First-principles data

| Formula | Symmetry | Theory | Lowest zone-center optical phonon frequency (negative if imaginary) [cm-1] |
|---|---|---|---|
| LaAgSe2 | P212121, no. 19 | PET-OMat-S+D3(BJ) (machine-learned potential) | 29.28 |